SrGa2Br4 (space group C2/m) was studied in r²SCAN+rVV10, where its electron effective mass me* along the b direction equals 0.51 m_0, its me* at 4° from [10−1] equals 0.94 m_0 and its electron effective mass along a direction 22° from the reciprocal axis c* equals 2.8 m_0.
Within r²SCAN, LiCuGa2Se4 (space group I-42m, #121) is found to have an electron eff. mass (ab plane) of 0.16 m_0 and an electron effective mass along c of 0.19 m_0.
α-BiBr (space group C2/m, #12) was studied in r²SCAN+rVV10, where its electron effective mass me* along the b direction equals 0.13 m_0, its electron effective mass at 7° from the a axis equals 0.27 m_0 and its electron effective mass along a direction 7° from the reciprocal axis c* equals 1.3 m_0.
Within r²SCAN, K3Rh2IrO6 (space group C2/m, #12) is found to have an electron effective mass at 16° from the a axis of 1.6 m_0, an electron effective mass me* along the b direction of 1.8 m_0 and an electron effective mass along a direction 16° from the reciprocal axis c* of 4.6 m_0.
perovskite NaMgH3 was studied in r²SCAN, where its me* along a equals 0.44 m_0, its electron effective mass me* along the b direction equals 0.54 m_0 and its electron effective mass along c equals 0.55 m_0.
C14H13Ag2NO5P2 (space group P-1, #2) was studied in r²SCAN+rVV10, where its me* along a equals 1.0 m_0, its electron effective mass me* (7° off the b-axis) equals 18 m_0 and its electron effective mass along a direction 5° from the reciprocal axis c* equals 44 m_0.
Within r²SCAN+rVV10, Ag2MnGeTe4 (space group I-42m) is found to have an electron eff. mass (ab plane) of 0.17 m_0 and an electron effective mass along c of 0.21 m_0.
Within r²SCAN, KNaCd3O4 (space group Cm, #8) is found to have an electron effective mass me* along the b direction of 0.23 m_0, an electron effective mass along a direction 20° from the reciprocal axis c* of 0.24 m_0 and an electron effective mass at 20° from the a axis of 0.34 m_0.
Within r²SCAN+U, CuFe(PO4)2 (space group R3) is found to have an electron eff. mass (ab plane) of 7.1 m_0 and an electron effective mass along c of 3.4 m_0.
Within r²SCAN, AgGa2VO6 (space group C2/c, #15) is found to have an electron effective mass me* along the b direction of 1.7 m_0, a conduction-band effective mass at 4° from the c axis of 2.8 m_0 and a conduction-band effective mass 4° off the bc-plane normal of 12 m_0.
Na2CoPdO4 (space group P2/m, #10) was studied in r²SCAN+U, where its electron effective mass at 3° from the a axis equals 0.41 m_0, its electron effective mass me* along the b direction equals 1.6 m_0 and its electron effective mass along a direction 3° from the reciprocal axis c* equals 3.0 m_0.
Ra2Cu(PO4)2 (space group C2/m, #12) was studied in r²SCAN, where its electron effective mass me* along the b direction equals 7.3 m_0 and its electron effective mass at 5° from the a axis equals 40 m_0.
K2MgZn2Se4 (space group C2/m, #12) was studied in r²SCAN+rVV10, where its electron effective mass me* along the b direction equals 0.21 m_0, its electron effective mass at 7° from the a axis equals 0.24 m_0 and its electron effective mass along a direction 7° from the reciprocal axis c* equals 0.27 m_0.
Within r²SCAN+rVV10, CsCdBrCl2 (space group P4/mmm, #123) is found to have an electron eff. mass (ab plane) of 0.27 m_0 and an electron effective mass along c of 0.23 m_0.
Within r²SCAN+rVV10, K2S2 (space group P63/mmc) is found to have an electron eff. mass (ab plane) of 0.86 m_0 and an electron effective mass along c of 0.57 m_0.
Within r²SCAN+rVV10, C22H20CoN6O10 (space group P-1, #2) is found to have a me* at 13° from [110] of 1.2 m_0 and a me* at 3° from [1−10] of 2.6 m_0.